Relaxed structures from a DFT study of interstitial O near the interface of Hf0.5Zr0.5O2/SiO2 on Si(001)

They can include metastable forms and reference structures, such as a clean host or a free molecule. Learned potentials proposed many of the starting structures, and made any amorphous part.

A periodic cell (H4Hf17O131Si122Zr16, charge +1, net moment 1 μB), relaxed in r2SCAN:
290
Lattice="10.8885 0 0 0 10.8885 0 1.0861 -0.355 38.0228" pbc="T T T"
O 2.827 2.774 0.162
O 8.294 8.155 0.21
Si 9.445 9.302 0.234
Si 4.014 3.891 0.264
Si 1.571 1.764 0.401
Si 1.99 7.077 0.358
Si 4.084 9.426 0.387
Si 7.498 1.834 0.545
Si 7.188 6.998 0.474
Si 9.169 3.618 0.576
Si 0.225 8.181 1.531
Si 2.812 0.087 1.602
Si 5.659 2.817 1.641
Si 8.47 0.059 1.701
Si 3.015 5.499 1.717
Si 5.613 8.232 1.718
Si 0.078 2.802 1.841
Si 8.298 5.416 1.787
Si 4.25 1.419 2.954
Si 1.538 4.196 3.047
Si 9.765 6.834 2.977
Si 1.507 9.571 2.978
Si 7.011 9.615 3.014
Si 6.905 4.144 3.141
Si 4.323 6.85 3.11
Si 9.759 1.337 3.179
Si 8.377 8.211 4.347
Si 5.606 0.068 4.365
Si 8.323 2.748 4.434
Si 2.904 2.778 4.362
Si 0.191 5.528 4.428
Si 2.887 8.232 4.377
Si 0.232 -0.012 4.481
Si 5.622 5.51 4.521
Si 4.257 9.591 5.743
Si 1.576 1.417 5.768
Si 6.949 1.404 5.763
Si 4.222 4.126 5.781
Si 9.706 4.138 5.758
Si 1.542 6.885 5.765
Si 7.029 6.89 5.779
Si 9.704 9.539 5.774
Si 8.326 0.036 7.1
Si 2.918 0.064 7.145
Si 5.604 2.775 7.124
Si 11.074 2.773 7.122
Si 2.881 5.512 7.128
Si 8.365 5.51 7.141
Si 5.628 8.238 7.126
Si 11.06 8.199 7.149
Si 9.677 1.407 8.45
Si 4.273 1.428 8.505
Si 1.528 4.16 8.484
Si 6.962 4.153 8.458
Si 4.259 6.858 8.477
Si 9.714 6.852 8.528
Si 1.531 9.574 8.474
Si 6.991 9.59 8.492
Si 11.01 0.02 9.81
Si 2.917 2.829 9.837
Si 8.317 2.791 9.805
Si 2.9 8.223 9.843
Si 5.648 0.074 9.853
Si 5.615 5.497 9.853
Si 11.067 5.488 9.89
Si 8.33 8.217 9.872
Si 1.509 1.418 11.052
Si 6.972 1.475 11.209
Si 9.652 4.123 11.192
Si 6.964 6.849 11.221
Si 1.541 6.876 11.226
Si 4.302 9.574 11.171
Si 4.272 4.17 11.264
Si 9.657 9.588 11.253
Si 2.896 0.11 12.383
Si 11.026 2.686 12.446
Si 8.277 0.108 12.589
Si 5.63 2.795 12.647
Si 8.307 5.482 12.593
Si 2.928 5.571 12.623
Si 5.631 8.22 12.603
Si 11.049 8.218 12.597
Si 1.502 4.073 13.716
Si 1.625 9.632 13.755
Si 9.753 1.342 13.931
Si 4.184 1.385 13.871
Si 9.726 6.802 13.949
Si 6.986 4.139 14.047
Si 6.835 9.745 13.979
Si 4.246 6.959 14.061
Si 2.569 2.545 15.078
Si 10.929 5.186 15.094
O 7.909 9.2 15.106
Si 0.518 0.185 15.214
Si 8.709 2.976 15.221
Si 3.253 8.815 15.227
Si 4.985 10.524 15.199
Si 5.85 5.798 15.345
O 1.505 1.424 15.621
Si 8.375 7.739 15.623
O 9.816 4.105 15.691
O 7.049 6.821 15.756
H 0.828 5.821 16.173
O 3.1 3.298 16.41
O 8.197 2.182 16.547
H 5.371 0.066 16.572
O 11.207 10.232 16.61
O 2.494 8.658 16.692
O 5.139 5.42 16.755
O 9 7.924 17.096
Si 1.306 9.351 17.587
O 6.569 3.601 17.914
Si 2.67 3.325 17.976
Si 7.911 2.704 18.06
O 1.143 3.896 18.098
O 10.172 5.831 18.085
Si 5.37 4.657 18.16
Si 9.904 7.403 18.328
O 11.303 8.211 18.3
O 9.308 3.401 18.544
O 2.768 1.84 18.573
O 3.897 4.163 18.648
Si 10.6 4.399 18.718
O 2.003 10.246 18.731
O 7.453 1.506 19.014
O 5.962 5.594 19.336
Si 2.135 0.744 19.567
O 9.09 7.645 19.723
O 0.643 1.287 19.937
O 6.725 10.057 20.016
Si 7.587 0.534 20.293
O 10.838 4.646 20.284
O 9.193 0.263 20.426
Si 6.423 5.207 20.848
O 3.007 0.564 20.905
Si 10.446 1.022 21.085
O 7.884 4.569 21.086
Si 9.261 7.978 21.304
Hf 6.048 8.799 21.36
O 5.344 4.153 21.482
O 6.416 6.673 21.555
O 10.431 8.966 21.594
O 7.154 1.185 21.696
O 3.313 5.74 21.718
O 10.06 2.39 21.936
Zr 9.768 4.449 21.878
O 4.193 8.222 21.941
O 7.915 8.574 22.096
O 2.909 3.123 22.199
Si 3.946 4.345 22.244
O 9.415 6.592 22.181
O 1.595 7.664 22.197
O 11.094 0.276 22.373
Si 3.065 7.165 22.426
O 5.452 10.269 22.62
Hf 3.201 1.035 22.822
O 11.349 4.781 23.199
Zr 0.739 9.216 23.167
O 2.629 9.958 23.319
Zr 7.627 6.632 23.409
Hf 6.633 0.841 23.588
O 4.949 1.933 23.618
O 1.645 1.805 23.787
O 3.888 4.567 23.906
O 6.502 4.999 23.872
Hf 10.48 1.532 23.992
O 8.901 4.85 23.997
O 8.457 1.956 24.057
O 3.382 7.177 24.1
O 5.915 7.602 24.116
Hf 1.894 3.812 24.233
Zr 4.476 9.188 24.18
O 11.522 7.816 24.732
Zr 10.473 6.01 24.8
O 10.665 10.614 24.798
O 8.772 7.455 24.865
O 6.289 10.139 24.938
Hf 5.07 5.912 25.042
O 3.752 0.318 25.119
Zr 7.555 3.599 25.087
O 11.029 3.06 25.311
O 1.435 5.456 25.529
O 6.618 1.663 25.6
Zr 4.575 2.2 25.792
O 2.736 3.004 25.975
O 5.623 4.015 25.993
Hf 2.187 7.302 26.08
O 3.741 8.749 26.096
O 6.744 6.258 26.374
O 3.806 6.027 26.582
O 8.656 9.733 26.601
O 9.823 5.976 26.682
Hf 10.558 10.426 26.849
Zr 6.857 10.623 26.825
O 1.486 0.771 26.928
Hf 8.333 7.57 26.862
O 1.296 9.106 26.939
O 8.029 3.731 26.992
Zr 3.053 10.46 26.974
O 9.957 1.454 27.12
Hf 0.949 2.709 27.215
O 4.742 0.868 27.417
O 6.542 8.775 27.635
Zr 6.521 4.911 27.959
O 1.914 6.852 28.118
O 9.985 7.905 28.124
O 7.313 1.115 28.263
O 10.418 3.903 28.282
O 2.26 3.74 28.408
Hf 8.906 2.487 28.473
O 4.92 3.636 28.503
Zr 3.379 5.448 28.569
O 8.05 6.158 28.624
Hf 9.981 5.841 28.837
O 5.233 6.383 28.937
O 10.628 10.319 28.943
O 2.795 9.683 28.959
Zr 0.847 8.497 29.063
Zr 5.627 1.862 29.274
O 0.919 1.845 29.441
O 7.31 3.446 29.485
Hf 5.791 8.313 29.468
O 5.427 10.447 29.729
O 3.744 1.479 29.973
O 11.092 6.913 30.22
Hf 2.36 2.932 30.291
O 9.266 1.863 30.373
O 2.92 5.074 30.467
O 7.398 8.185 30.463
Hf 3.624 10.341 30.6
Zr 10.895 0.47 30.678
O 9.551 4.666 30.812
O 4.428 8.451 30.984
O 0.925 9.349 30.988
O 5.845 2.501 31.336
Zr 7.924 3.237 31.493
O 1.984 0.852 31.694
O 1.047 3.669 31.732
Si 10.579 4.498 32.034
Si 7.718 8.402 32.029
O 3.491 3.342 32.171
O 7.081 4.951 32.157
Hf 11.169 7.848 32.221
O 2.4 7.204 32.349
O 9.178 7.845 32.307
O 9.887 0.1 32.405
O 7.468 9.952 32.395
Si 4.835 2.587 32.608
Zr 2.516 5.166 32.556
O 7.796 1.703 32.746
O 11.224 5.802 32.724
O 3.231 9.83 32.789
O 6.507 7.6 32.859
Si 8.405 0.24 33.023
O 4.288 1.107 33.02
Hf 4.068 7.947 33.033
Si 2.772 0.468 33.083
O 9.757 3.592 33.147
O 4.736 5.943 33.053
Si 6.382 5.947 33.182
O 5.441 3.331 33.933
O 11.214 8.718 34.013
O 1.937 0.775 34.401
O 2.426 5.21 34.529
O 8.238 0.059 34.65
O 7.194 5.834 34.597
Si 9.978 3.442 34.799
O 3.418 7.633 34.908
O 11.502 2.886 35.149
O 8.787 2.515 35.346
O 9.265 7.474 35.335
O 3.479 2.557 35.427
O 9.643 4.915 35.37
Si 10.76 8.151 35.436
Si 1.951 1.964 35.509
Si 5.104 2.817 35.452
Si 8.494 6.065 35.546
Si 2.442 6.478 35.526
Si 7.798 1.255 35.637
O 6.188 1.594 35.627
O 11.827 7.008 35.852
O 5.425 3.838 36.693
O 10.793 9.255 36.67
O 1.85 1.289 36.988
O 2.874 5.907 36.996
O 8.14 0.801 37.147
O 7.87 6.009 37.053
H 5.811 9.643 37.198
H 10.76 3.698 37.282
O 4.081 7.936 37.96

A periodic cell (H4Hf17O131Si122Zr16), relaxed in r2SCAN:
290
Lattice="10.8885 0 0 0 10.8885 0 1.0861 -0.355 38.0228" pbc="T T T"
O 2.864 2.74 0.136
O 8.331 8.122 0.194
Si 4.042 3.868 0.279
Si 9.471 9.281 0.257
Si 1.604 1.741 0.412
Si 2.022 7.061 0.376
Si 4.123 9.397 0.405
Si 7.216 6.978 0.495
Si 7.524 1.809 0.563
Si 9.199 3.587 0.592
Si 0.26 8.162 1.529
Si 2.845 0.061 1.601
Si 5.689 2.796 1.642
Si 8.5 0.033 1.709
Si 3.046 5.475 1.718
Si 5.649 8.207 1.736
Si 0.116 2.776 1.847
Si 8.33 5.393 1.788
Si 4.29 1.389 2.962
Si 9.809 6.805 2.982
Si 1.548 9.541 2.986
Si 7.051 9.585 3.039
Si 6.946 4.114 3.148
Si 1.578 4.168 3.062
Si 4.362 6.816 3.123
Si 9.801 1.306 3.188
Si 5.646 0.041 4.374
Si 2.949 2.748 4.362
Si 8.365 2.717 4.433
Si 0.234 5.502 4.43
Si 2.93 8.201 4.377
Si 8.43 8.177 4.35
Si 0.277 -0.043 4.481
Si 5.668 5.478 4.524
Si 1.629 1.38 5.772
Si 6.996 1.376 5.776
Si 4.272 4.09 5.788
Si 9.753 4.102 5.764
Si 7.092 6.846 5.785
Si 1.587 6.856 5.773
Si 9.753 9.509 5.783
Si 4.304 9.555 5.752
Si 8.379 0.007 7.102
Si 0.235 2.733 7.112
Si 5.653 2.744 7.135
Si 2.934 5.482 7.12
Si 5.7 8.204 7.108
Si 2.97 0.03 7.151
Si 8.415 5.458 7.155
Si 0.222 8.169 7.152
Si 4.332 1.39 8.521
Si 9.736 1.371 8.46
Si 1.585 4.115 8.469
Si 7.02 4.094 8.496
Si 4.346 6.818 8.453
Si 9.761 6.819 8.53
Si 1.586 9.539 8.487
Si 7.045 9.559 8.495
Si 11.062 -0.014 9.82
Si 8.368 2.71 9.845
Si 2.971 2.794 9.834
Si 3.017 8.198 9.8
Si 5.714 0.036 9.867
Si 11.125 5.444 9.856
Si 5.673 5.465 9.86
Si 8.377 8.188 9.873
Si 1.567 1.386 11.06
Si 1.685 6.805 11.122
Si 9.703 4.1 11.178
Si 6.995 6.846 11.239
Si 4.367 9.553 11.198
Si 7.053 1.356 11.294
Si 4.348 4.111 11.267
Si 9.715 9.539 11.266
Si 2.969 0.1 12.401
Si 11.06 2.659 12.415
Si 11.23 8.164 12.433
Si 2.998 5.522 12.597
Si 8.36 5.478 12.564
Si 8.327 -0.049 12.734
Si 5.705 2.738 12.659
Si 5.67 8.207 12.662
Si 1.57 4.015 13.674
Si 1.66 9.608 13.726
Si 9.959 6.744 13.761
Si 4.271 1.347 13.925
Si 9.778 1.35 13.926
Si 7.031 4.145 14.029
Si 4.246 6.939 14.075
Si 6.898 9.561 14.22
O 9.381 7.845 14.843
Si 11.008 5.136 15.047
Si 0.537 0.195 15.141
Si 2.622 2.521 15.067
Si 8.735 2.994 15.202
Si 3.224 8.785 15.25
Si 5.864 5.787 15.32
Si 5 10.46 15.275
O 1.575 1.379 15.595
O 9.867 4.1 15.679
O 7.112 6.758 15.736
Si 8.046 8.082 15.719
H 0.859 5.815 16.134
O 3.013 3.363 16.404
O 8.168 2.233 16.534
O 11.139 10.287 16.547
H 5.297 0.01 16.669
O 5.134 5.439 16.737
O 2.393 8.652 16.695
O 8.593 8.242 17.253
Si 1.2 9.4 17.537
O 6.436 3.555 17.933
Si 7.843 2.755 18.033
Si 2.544 3.441 17.952
O 9.953 6.006 17.982
O 1.026 4.063 18.07
Si 5.293 4.678 18.146
O 11.094 8.336 18.243
Si 9.663 7.58 18.292
O 9.189 3.551 18.511
O 2.612 1.957 18.568
O 3.789 4.26 18.629
Si 10.455 4.59 18.632
O 1.913 10.306 18.676
O 7.477 1.531 18.998
O 5.922 5.603 19.321
Si 2.025 0.802 19.517
O 8.969 7.725 19.767
O 11.412 1.305 19.904
O 6.654 10.109 20.022
O 10.697 4.843 20.206
Si 7.518 0.585 20.296
O 9.105 0.272 20.513
Si 6.371 5.239 20.838
O 2.908 0.623 20.857
Si 10.376 1.06 21.094
O 7.827 4.605 21.109
Si 9.188 8.035 21.336
Hf 5.995 8.831 21.352
O 5.283 4.192 21.473
O 6.363 6.708 21.544
O 10.364 9.014 21.634
O 7.043 1.268 21.673
O 3.253 5.785 21.713
Zr 9.73 4.512 21.84
O 10.023 2.451 21.923
O 4.143 8.259 21.947
O 7.842 8.622 22.137
O 2.848 3.169 22.178
Si 3.886 4.389 22.231
O 9.356 6.643 22.201
O 1.543 7.715 22.199
O 11.062 0.331 22.373
Si 3.01 7.207 22.429
O 5.397 10.301 22.613
Hf 3.136 1.075 22.77
O 11.303 4.818 23.184
Zr 0.694 9.264 23.179
O 2.589 10.009 23.308
Zr 7.567 6.658 23.413
Hf 6.574 0.877 23.569
O 4.874 1.951 23.611
O 1.61 1.842 23.784
O 3.835 4.603 23.894
O 6.447 5.02 23.87
Hf 10.438 1.575 23.991
O 8.412 1.974 24.042
O 8.852 4.88 23.994
O 3.327 7.214 24.101
O 5.858 7.625 24.126
Hf 1.847 3.849 24.227
Zr 4.427 9.226 24.184
O 11.473 7.857 24.737
O 10.632 -0.231 24.8
Zr 10.422 6.047 24.788
O 8.72 7.481 24.868
O 6.252 10.166 24.925
Hf 5.02 5.934 25.046
O 3.716 0.324 25.146
Zr 7.508 3.625 25.079
O 10.989 3.091 25.31
O 1.385 5.49 25.516
O 6.566 1.693 25.579
Zr 4.524 2.214 25.787
O 2.693 3.039 25.969
O 5.575 4.036 25.992
Hf 2.14 7.328 26.083
O 3.701 8.767 26.104
O 6.704 6.277 26.372
O 3.755 6.046 26.58
O 8.626 9.759 26.598
O 9.788 6.006 26.677
Zr 6.824 -0.243 26.812
O 1.459 0.795 26.935
Hf 8.296 7.591 26.864
O 1.26 9.13 26.948
Hf 10.527 10.453 26.853
O 7.99 3.75 26.983
Zr 3.022 10.476 26.992
O 9.93 1.48 27.119
Hf 0.919 2.733 27.217
O 4.713 0.895 27.421
O 6.511 8.801 27.631
Zr 6.488 4.929 27.957
O 1.875 6.873 28.12
O 9.945 7.927 28.132
O 7.284 1.14 28.247
O 10.386 3.928 28.276
O 2.231 3.764 28.407
Hf 8.875 2.511 28.472
O 4.89 3.66 28.512
Zr 3.345 5.474 28.576
O 8.015 6.176 28.623
Hf 9.948 5.864 28.84
O 5.202 6.408 28.929
O 10.598 10.343 28.944
O 2.764 9.7 28.976
Zr 11.698 8.517 29.073
Zr 5.603 1.883 29.275
O 0.895 1.869 29.442
O 7.285 3.468 29.484
Hf 5.77 8.332 29.471
O 5.408 10.466 29.728
O 3.721 1.495 29.969
O 11.064 6.926 30.219
Hf 2.341 2.951 30.292
O 9.24 1.878 30.366
O 2.899 5.089 30.469
O 7.376 8.195 30.466
Hf 3.61 10.359 30.61
Zr 10.873 0.49 30.683
O 9.533 4.678 30.814
O 4.414 8.468 30.985
O 11.772 9.362 30.993
O 5.825 2.516 31.334
Zr 7.904 3.252 31.5
O 1.963 0.861 31.693
O 1.03 3.679 31.733
Si 10.561 4.506 32.039
Si 7.7 8.413 32.033
O 3.476 3.354 32.172
O 7.066 4.965 32.161
Hf 11.152 7.859 32.238
O 2.385 7.212 32.348
O 9.161 7.856 32.306
O 9.868 0.122 32.404
O 7.453 9.965 32.389
Si 4.819 2.595 32.613
Zr 2.499 5.174 32.569
O 7.774 1.712 32.739
O 11.208 5.81 32.725
O 3.206 9.836 32.784
O 6.493 7.612 32.866
Si 8.386 0.253 33.027
O 4.27 1.108 32.996
Hf 4.051 7.954 33.045
Si 2.751 0.475 33.084
O 9.744 3.596 33.149
O 4.725 5.953 33.058
Si 6.372 5.959 33.196
O 5.434 3.326 33.936
O 11.199 8.723 34.022
O 1.927 0.78 34.405
O 2.422 5.218 34.531
O 8.226 0.063 34.647
O 7.188 5.844 34.603
Si 9.975 3.442 34.808
O 3.404 7.639 34.908
O 11.502 2.886 35.145
O 8.782 2.511 35.34
O 9.259 7.475 35.333
O 3.477 2.559 35.414
O 9.637 4.916 35.367
Si 1.951 1.963 35.524
Si 5.105 2.816 35.465
Si 2.437 6.48 35.545
Si 10.752 8.154 35.454
O 6.187 1.588 35.626
Si 8.489 6.067 35.563
Si 7.797 1.252 35.654
O 11.819 7.001 35.844
O 5.436 3.835 36.697
O 10.803 9.252 36.682
O 1.866 1.281 36.993
O 2.88 5.906 37
O 7.874 6.003 37.065
O 8.157 0.793 37.151
H 5.859 9.611 37.217
H 10.774 3.656 37.287
O 4.129 7.904 37.954

A periodic cell (H4Hf17O131Si122Zr16, charge -2), relaxed in r2SCAN:
290
Lattice="10.8885 0 0 0 10.8885 0 1.0861 -0.355 38.0228" pbc="T T T"
O 2.832 2.761 0.134
O 8.296 8.141 0.185
Si 4.014 3.883 0.297
Si 9.444 9.293 0.271
Si 1.579 1.756 0.431
Si 1.991 7.078 0.4
Si 4.085 9.416 0.434
Si 7.188 6.995 0.509
Si 7.494 1.827 0.593
Si 9.162 3.601 0.622
Si 2.808 0.081 1.626
Si 0.222 8.175 1.551
Si 8.47 0.046 1.723
Si 5.653 2.814 1.661
Si 3.015 5.491 1.735
Si 5.616 8.22 1.748
Si 8.29 5.412 1.809
Si 0.085 2.787 1.861
Si 4.247 1.414 2.984
Si 9.762 6.827 3.007
Si 1.503 9.564 3.008
Si 7.012 9.606 3.05
Si 1.537 4.189 3.078
Si 4.322 6.839 3.142
Si 9.762 1.324 3.206
Si 6.897 4.14 3.17
Si 5.604 0.061 4.378
Si 8.32 2.738 4.429
Si 2.902 2.772 4.374
Si 0.19 5.522 4.44
Si 2.884 8.224 4.381
Si 8.379 8.202 4.362
Si 0.233 -0.022 4.497
Si 5.619 5.505 4.539
Si 1.579 1.41 5.785
Si 6.951 1.4 5.775
Si 4.22 4.116 5.8
Si 9.7 4.125 5.767
Si 1.542 6.88 5.779
Si 7.031 6.884 5.799
Si 9.705 9.527 5.794
Si 4.253 9.581 5.757
Si 8.326 0.03 7.091
Si 2.918 0.055 7.142
Si 5.606 2.765 7.118
Si 11.071 2.765 7.112
Si 2.878 5.505 7.12
Si 8.366 5.499 7.135
Si 5.626 8.23 7.119
Si 11.063 8.189 7.147
Si 9.675 1.4 8.446
Si 4.274 1.421 8.505
Si 6.963 4.143 8.457
Si 1.525 4.153 8.48
Si 9.715 6.841 8.527
Si 4.256 6.851 8.474
Si 1.533 9.565 8.477
Si 6.991 9.583 8.487
Si 11.009 0.013 9.787
Si 5.65 0.065 9.835
Si 2.915 2.822 9.814
Si 8.318 2.782 9.782
Si 5.613 5.49 9.828
Si 2.904 8.214 9.823
Si 8.331 8.209 9.848
Si 11.066 5.477 9.874
Si 1.507 1.413 11.035
Si 6.976 1.466 11.193
Si 9.65 4.11 11.179
Si 4.272 4.163 11.244
Si 6.963 6.841 11.199
Si 1.544 6.866 11.211
Si 4.302 9.566 11.159
Si 9.658 9.58 11.233
Si 2.894 0.102 12.349
Si 11.026 2.676 12.416
Si 8.284 0.099 12.564
Si 5.631 2.787 12.613
Si 8.302 5.476 12.557
Si 2.933 5.563 12.599
Si 5.633 8.208 12.576
Si 11.052 8.214 12.566
Si 1.502 4.065 13.695
Si 1.625 9.628 13.738
Si 4.181 1.381 13.839
Si 9.755 1.338 13.916
Si 9.721 6.797 13.915
Si 6.841 9.731 13.949
Si 6.986 4.131 14.022
Si 4.251 6.95 14.047
Si 2.57 2.535 15.05
Si 10.918 5.179 15.059
O 7.893 9.188 15.108
Si 0.521 0.182 15.185
Si 8.707 2.975 15.186
Si 3.258 8.81 15.194
Si 4.986 10.515 15.156
Si 5.856 5.786 15.315
O 1.511 1.417 15.617
Si 8.375 7.723 15.596
O 9.81 4.104 15.685
O 7.055 6.8 15.764
H 0.809 5.815 16.146
O 3.103 3.277 16.4
H 5.367 0.054 16.533
O 8.195 2.188 16.53
O 11.212 10.242 16.604
O 5.157 5.399 16.742
O 2.508 8.671 16.682
O 9.004 7.905 17.079
Si 1.315 9.359 17.564
O 6.572 3.584 17.948
Si 7.92 2.691 18.042
Si 2.676 3.31 17.959
O 1.15 3.882 18.104
Si 5.373 4.648 18.148
O 10.189 5.827 18.097
Si 9.914 7.403 18.307
O 11.31 8.216 18.286
O 9.313 3.392 18.541
O 2.777 1.834 18.584
O 3.898 4.155 18.637
Si 10.606 4.388 18.712
O 2.002 10.24 18.736
O 7.479 1.481 18.996
O 5.952 5.585 19.338
Si 2.146 0.734 19.574
O 9.102 7.643 19.712
O 0.656 1.282 19.953
O 6.738 10.039 20.006
Si 7.603 0.514 20.278
O 10.834 4.624 20.285
O 9.21 0.241 20.415
Si 6.421 5.192 20.844
O 3.014 0.562 20.918
Si 10.45 1.01 21.089
O 7.881 4.551 21.084
Si 9.266 7.962 21.295
Hf 6.05 8.783 21.351
O 5.344 4.142 21.491
O 6.418 6.654 21.559
O 10.437 8.946 21.598
O 7.179 1.166 21.683
O 3.317 5.725 21.747
O 10.059 2.378 21.936
Zr 9.767 4.436 21.88
O 4.189 8.207 21.918
O 7.92 8.557 22.085
O 2.91 3.118 22.219
O 9.412 6.576 22.174
O 1.595 7.648 22.207
Si 3.955 4.332 22.27
O 11.078 0.261 22.385
Si 3.07 7.16 22.435
O 5.488 10.237 22.609
Hf 3.213 1.031 22.847
O 11.342 4.769 23.203
Zr 0.74 9.207 23.173
O 2.626 9.946 23.308
Zr 7.623 6.624 23.413
Hf 6.654 0.827 23.58
O 4.992 1.928 23.577
O 1.634 1.796 23.793
O 3.899 4.547 23.934
O 6.492 4.993 23.89
Hf 10.477 1.527 24
O 8.892 4.847 24.005
O 8.46 1.956 24.055
O 3.386 7.177 24.106
O 5.917 7.596 24.113
Hf 1.893 3.802 24.245
Zr 4.475 9.199 24.194
O 11.516 7.817 24.738
Zr 10.471 6.005 24.805
O 10.664 10.612 24.811
O 8.769 7.456 24.864
O 6.295 10.135 24.941
O 3.765 0.316 25.072
Zr 7.533 3.588 25.098
Hf 5.071 5.919 25.067
O 11.019 3.063 25.316
O 1.433 5.465 25.526
O 6.616 1.665 25.593
Zr 4.545 2.192 25.756
O 2.705 3.023 26.001
O 5.62 4.033 26.042
Hf 2.181 7.312 26.098
O 3.748 8.743 26.108
O 6.736 6.283 26.386
O 3.794 6.036 26.597
O 8.645 9.747 26.611
O 9.828 5.992 26.688
Zr 6.811 -0.25 26.839
O 1.476 0.781 26.945
Hf 8.329 7.593 26.865
O 1.288 9.113 26.947
Hf 10.548 10.43 26.862
O 8.033 3.746 26.994
Zr 3.068 10.484 26.965
O 9.955 1.465 27.129
Hf 0.947 2.717 27.223
O 4.792 0.851 27.419
O 6.552 8.777 27.656
Zr 6.516 4.919 27.968
O 1.9 6.858 28.128
O 9.983 7.925 28.128
O 7.333 1.125 28.27
O 10.416 3.92 28.29
O 2.247 3.76 28.425
Hf 8.905 2.5 28.478
O 4.894 3.713 28.584
Zr 3.391 5.456 28.592
O 8.052 6.174 28.628
Hf 9.982 5.859 28.838
O 5.235 6.414 28.947
O 2.788 9.692 28.967
O 10.624 10.332 28.96
Zr 0.85 8.51 29.072
Zr 5.62 1.87 29.244
O 0.915 1.86 29.458
O 7.309 3.459 29.483
Hf 5.793 8.33 29.482
O 5.431 10.46 29.747
O 3.734 1.487 29.951
O 11.083 6.93 30.229
Hf 2.363 2.948 30.297
O 9.264 1.875 30.382
O 2.896 5.101 30.485
O 7.399 8.196 30.482
Hf 3.621 10.354 30.602
Zr 10.895 0.484 30.69
O 9.552 4.671 30.825
O 4.423 8.463 30.996
O 0.922 9.359 31.004
O 5.844 2.512 31.336
Zr 7.916 3.244 31.496
O 1.99 0.86 31.698
O 1.046 3.668 31.75
Si 10.577 4.498 32.049
Si 7.72 8.409 32.047
O 3.499 3.355 32.17
O 7.081 4.962 32.165
Hf 11.172 7.858 32.241
O 9.179 7.849 32.318
O 9.886 0.117 32.418
O 2.396 7.212 32.365
O 7.474 9.96 32.414
Si 4.843 2.598 32.614
Zr 2.513 5.17 32.576
O 7.793 1.71 32.747
O 11.226 5.806 32.729
O 3.231 9.839 32.798
O 6.51 7.608 32.877
Si 8.405 0.254 33.043
O 4.291 1.115 33.012
Hf 4.064 7.955 33.05
Si 2.775 0.478 33.091
O 4.739 5.953 33.062
O 9.757 3.598 33.164
Si 6.385 5.954 33.2
O 5.441 3.336 33.944
O 11.2 8.729 34.027
O 1.937 0.786 34.404
O 2.437 5.223 34.542
O 7.196 5.837 34.609
O 8.239 0.074 34.664
Si 9.98 3.448 34.823
O 3.416 7.641 34.916
O 11.506 2.889 35.155
O 9.259 7.478 35.334
O 8.783 2.521 35.35
O 3.479 2.563 35.416
O 9.641 4.923 35.38
Si 1.955 1.963 35.533
Si 5.105 2.825 35.474
Si 10.752 8.16 35.46
O 6.188 1.596 35.626
Si 8.49 6.071 35.577
Si 2.443 6.487 35.555
Si 7.798 1.262 35.67
O 11.821 7.006 35.837
O 5.426 3.84 36.709
O 10.796 9.253 36.691
O 1.86 1.28 36.997
O 2.868 5.92 37.016
O 7.864 6.012 37.072
O 8.142 0.811 37.169
H 5.816 9.636 37.244
H 10.729 3.664 37.311
O 4.087 7.929 37.97
